Simulation summary

We ran ωB97X-D3(BJ) on the gas-phase ligand exchange Ta((CH3)3CN)(N(CH3)2)3 + Si2H6 → TaH((CH3)3CN)(N(CH3)2)2 + CH3N(CH3)SiH2SiH3 and found that its reaction entropy change ΔS at 298 K and a pressure of 1 bar is 51.8 J/(mol K) and its ZPE contribution to the enthalpy of reaction is 0.2 kJ/mol.
When the gas-phase protolysis RuCp2 + N2H4 → Ru(NH2NH)Cp + CpH is calculated with ωB97X-D3(BJ), the reaction entropy change ΔS at 298 K and a pressure of 1 bar is 50.3 J/(mol K) and the ZPE contribution to the enthalpy of reaction is -6.5 kJ/mol.
We ran ωB97X-D3(BJ) on the gas-phase reaction Al(CH3CH(CH3)O)(CH3)2 + SiH3NHSiH3 → Al(N(SiH3)2)(CH3)2 + CH3CH(CH3)OH (second reactant: a molecular model of an imide bridge; surface modeled: silicon nitride) and found that its reaction entropy change ΔS at 298 K and a pressure of 1 bar is -14.4 J/(mol K) and its ZPE contribution to the enthalpy of reaction is 2.7 kJ/mol.
We ran ωB97X-D3(BJ) on the oxidative addition W(CO)5(g) + HI(g) → WHI(CO)5(g) and found that its reaction entropy change ΔS at 298 K and a pressure of 1 bar is -140.3 J/(mol K) and its ZPE contribution to the enthalpy of reaction is 7.7 kJ/mol.
We ran ωB97X-D3(BJ) on the gas-phase oxygen atom transfer reaction Pt(CH3)2 + N2O → PtO(CH3)2 + N2 and found that its reaction entropy change ΔS at 298 K and a pressure of 1 bar is -3.4 J/(mol K) and its ZPE contribution to the enthalpy of reaction is -5.5 kJ/mol.
We ran ωB97X-D3(BJ) on the gas-phase reaction NbF5 + HCl → NbClF4 + HF and found that its reaction entropy change ΔS at 298 K and a pressure of 1 bar is 5.9 J/(mol K) and its ZPE contribution to the enthalpy of reaction is 4.3 kJ/mol.
When the gas-phase reaction Ru(tmm)(CO)2 + C6H5OH → RuH(OC6H5)(tmm)(CO)2 (second reactant: a molecular model of a phenolic hydroxyl; surface modeled: an oxidised carbon mask, or a resist; tmm: trimethylenemethane) is calculated with ωB97X-D3(BJ) (ωB97X-V for some structures) (remark: a species has a lower, rearranged form; a species is a high-lying triplet, not what would really form), the reaction entropy change ΔS at 298 K and a pressure of 1 bar is -141.9 J/(mol K) and the ZPE contribution to the enthalpy of reaction is -19.7 kJ/mol.
When the gas-phase ligand exchange AlH(CH3)2 + SiH3N(CH3)2 → AlH(N(CH3)2)(CH3) + SiH3CH3 is calculated with ωB97X-D3(BJ), the reaction entropy change ΔS at 298 K and a pressure of 1 bar is -26.3 J/(mol K) and the ZPE contribution to the enthalpy of reaction is 4.1 kJ/mol.
When the gas-phase protolysis Pt(MeCp)(CH3)3 + CH3OH → Pt(CH3O)(MeCp)(CH3)2 + CH4 is calculated with ωB97X-D3(BJ), the reaction entropy change ΔS at 298 K and a pressure of 1 bar is -43.5 J/(mol K) and the ZPE contribution to the enthalpy of reaction is -2.6 kJ/mol.
We ran ωB97X-D3(BJ) on the ligand redistribution AlF3(g) + AlH(CH3)2(g) → AlHF2(g) + Al(CH3)2F(g) and found that its reaction entropy change ΔS at 298 K and a pressure of 1 bar is 10.4 J/(mol K) and its ZPE contribution to the enthalpy of reaction is 0.8 kJ/mol.
When the gas-phase reaction between MoOCl4 and SiH4 yielding the addition product MoH(SiH3O)Cl4 is calculated with ωB97X-D3(BJ) (remark: a species has a lower, rearranged form), the reaction entropy change ΔS at 298 K and a pressure of 1 bar is -128.9 J/(mol K) and the ZPE contribution to the enthalpy of reaction is 11.0 kJ/mol.
When the reaction IrCl(CO)3(g) + Si2H6(g) → Ir(SiH3)(CO)3(g) + SiH3Cl(g) is calculated with ωB97X-D3(BJ), the reaction entropy change ΔS at 298 K and a pressure of 1 bar is 8.5 J/(mol K) and the ZPE contribution to the enthalpy of reaction is 1.9 kJ/mol.
We ran ωB97X-D3(BJ) on the gas-phase reaction WF6 + HOSiH2OSiH2OH → W(OSiH2OSiH2OH)F5 + HF (second reactant: a molecular model of a pair of neighbouring silanols; surface modeled: silica) and found that its reaction entropy change ΔS at 298 K and a pressure of 1 bar is -15.3 J/(mol K) and its ZPE contribution to the enthalpy of reaction is -5.4 kJ/mol.
We ran ωB97X-D3(BJ) on the gas-phase oxidative addition RhCl(CO) + HI → RhHClI(CO) and found that its reaction entropy change ΔS at 298 K and a pressure of 1 bar is -132.2 J/(mol K) and its ZPE contribution to the enthalpy of reaction is 10.8 kJ/mol.
When the gas-phase conversion of (C5H5)Ni(allyl) to (C5H5)NiH by AlH3 with release of AlH2(CH2CHCH2) is calculated with ωB97X-D3(BJ), the reaction entropy change ΔS at 298 K and a pressure of 1 bar is 58.8 J/(mol K) and the ZPE contribution to the enthalpy of reaction is -1.7 kJ/mol.
When the abstraction WOCl4(g) + SiCl3(g) → WOCl3(g) + SiCl4(g) is calculated with ωB97X-D3(BJ), the reaction entropy change ΔS at 298 K and a pressure of 1 bar is 8.1 J/(mol K) and the ZPE contribution to the enthalpy of reaction is 0.5 kJ/mol.